ωB97M-V//ωB97X-D3(BJ) run on the gas-phase dissociative ionization e⁻ + GaF(OH) → Ga(OH)⁺ + F + 2 e⁻ (remark: not checked against measurements) finished: thermochemical threshold at 0 K = 12.75 eV
B2GP-PLYP-D3(BJ)//ωB97X-D3(BJ) run on gas-phase dissociative electron attachment e⁻ + SiF2(OSiMe3) → SiF2 + OSiMe3⁻ (remark: not checked against measurements) finished: thermochemical threshold at 0 K = 0.87 eV
ωB97M-V//ωB97X-D3(BJ) run on the gas-phase dissociative ionization e⁻ + TiMeCl → TiMe + Cl⁺ + 2 e⁻ (remark: not checked against measurements) finished: thermochemical threshold at 0 K = 17.96 eV
PBE0-D3(BJ)//ωB97X-D3(BJ) run on gas-phase dissociative electron attachment e⁻ + AlH(SMe) → Al(SMe)⁻ + H (remark: not checked against measurements) finished: thermochemical threshold at 0 K = 1.36 eV
ωB97M-V//ωB97X-D3(BJ) run on gas-phase ion-pair formation e⁻ + B(NMe2)2 → B(NMe2)⁺ + NMe2⁻ + e⁻ (remark: not checked against measurements) finished: thermochemical threshold at 0 K = 11.12 eV
r2SCAN-D4//ωB97X-D3(BJ) run on the gas-phase ion-pair formation e⁻ + MoOCl(NEtMe) → MoO(NEtMe)⁺ + Cl⁻ + e⁻ (remark: not checked against measurements; a ground state's spin is unsure) finished: thermochemical threshold at 0 K = 8.09 eV
PBE0-D3(BJ)//ωB97X-D3(BJ) run on WCl5⁻ formation by electron attachment to gas-phase WHCl5 with loss of a neutral hydrogen atom (remark: not checked against measurements) finished: thermochemical threshold at 0 K = -1.99 eV
ωB97M-V//ωB97X-D3(BJ) run on F⁺ fragment ion production via e⁻ + IrF3(NH2) → IrF2(NH2) + F⁺ + 2e⁻ in the gas phase (remark: not checked against measurements) finished: thermochemical threshold at 0 K = 21.00 eV
ωB97M-V//ωB97X-D3(BJ) run on gas-phase dissociative electron attachment e⁻ + n-C3F7I → C2F5⁻ + CF2I, parent molecule: heptafluoro-1-iodopropane (remark: not checked against measurements) finished: thermochemical threshold at 0 K = 1.80 eV
CCSD(T)//ωB97X-D3(BJ) run on AsOBr⁻ formation by electron attachment to gas-phase AsO2Br with loss of a neutral oxygen atom (remark: not checked against measurements) finished: thermochemical threshold at 0 K = 1.18 eV
r2SCAN-D4//ωB97X-D3(BJ) run on gas-phase dissociative electron attachment e⁻ + WEtF5 → WF5 + C2H5⁻ (remark: not checked against measurements) finished: thermochemical threshold at 0 K = 2.50 eV
r2SCAN-D4//ωB97X-D3(BJ) run on gas-phase ion-pair process e⁻ + GeH3(SH) → GeH3⁺ + SH⁻ + e⁻ (remark: not checked against measurements) finished: thermochemical threshold at 0 K = 9.14 eV